Computed values

crystal	space group	method	result
WFe2Ni6	C2/m	r2SCAN	D(EF) with spin-orbit interaction 0.89 per eV per atom; cohesive energy Ec including the spin-orbit interaction 4.87 eV per atom
Sc3HfZr2	No. 59	r2SCAN	D(EF) with spin-orbit interaction 1.24 per eV per atom; cohesive energy Ec including the spin-orbit interaction 4.81 eV per atom
SrAu3Ga3	No. 59	r2SCAN	D(EF) with spin-orbit interaction 0.34 per eV per atom
TaSn2	No. 140	r2SCAN	D(EF) with spin-orbit interaction 0.60 per eV per atom